Simulation summary

Compound	System	Method	Remark	Result
non-crystalline SiO₂ carrying 4.1 OH per nm² of surface	C atom (in CH2O; bonded to 2 H and O, and to O of the surface) of reacted HCHO (inserted into a surface Si-O bond), areal coverage of 0.69 per square nanometer	r²SCAN ΔSCF on r²SCAN+rVV10 geometries	its lab check passed, but had no case like this; one small patch, and a learned potential made the glass; the surface is metastable, as it has a lower form; other products may be lower	core-level C 1s binding energy (from the vacuum level of the adsorbate-free surface, calibrated to one measured line) 294.39 eV
Ru(0001), with a quarter layer of O in hcp hollows (2×2)	C atom (bonded to 2 H, C and Si) of intact adsorbed Si(nPr)Cl3, coverage 0.99 per nm²	PBEsol ΔSCF on r²SCAN+rVV10 geometries	its lab check passed, but had no case like this; at best metastable, as a reacted form is lower	core-level C 1s binding energy (from the Fermi level, calibrated to one measured line) 284.45 eV
Si0.5Ge0.5(100)-(2×1), with one H on each dimer atom	C atom (in C2H5; bonded to 2 H and C, and to Si of the surface) of reacted C2H4 (turned into C2H5 (with H from the slab, on Si)), coverage 0.82 per nm²	r²SCAN ΔSCF on r²SCAN+rVV10 geometries	one random arrangement of the alloy; other products may be lower	core-level C 1s binding energy (from the vacuum level of the adsorbate-free surface, calibrated to one measured line) 288.77 eV
bare Si(100) slab with p(2×2) dimer buckling	C atom (in CH3; bonded to 3 H, and to Si of the surface) of reacted AlMe2Cl (split into CH3AlCl (on Si) and CH3 (on Si)), areal coverage of 0.85 per square nanometer	r²SCAN ΔSCF on r²SCAN+rVV10 geometries	its lab check passed, but had no case like this; other products may be lower	core-level C 1s binding energy (from the vacuum level of the adsorbate-free surface, calibrated to one measured line) 288.72 eV